{"compound": "hexagonal Li₂O₂(101̄2) surface", "system": "terminated by O over Li, from the bulk band edges", "method": "HSE", "ionization potential [eV]": 6.27}
{"compound": "hafnon (HfSiO₄)", "system": "defect pair of the hydrogen interstitial and a hafnium vacancy", "method": "HSE", "remark": "v_Hf–H_i(-5) may not be converged", "transition level above valence band (-3/-5) [eV]": 6.77, "transition level below conduction band (-3/-5) [eV]": 0.47}